Calculated properties

- GaFeY (space group P4/nmm, tetragonal), +2% biaxial strain in the (110) plane: r2SCAN (remark: doubtful: two programs disagree under PBEsol) k (589 nm) 2.608
- MnB4 (space group Pnnm, orthorhombic): r2SCAN (remark: doubtful: two programs disagree under PBEsol) k (589 nm) 1.437
- β-MoSi2 (space group P6222): HSE06 (remark: doubtful: two programs disagree under PBEsol) k (589 nm) 1.263
- Ti4N5 (space group I4/m): PBEsol (remark: doubtful: two programs disagree under PBEsol) k (589 nm) 2.030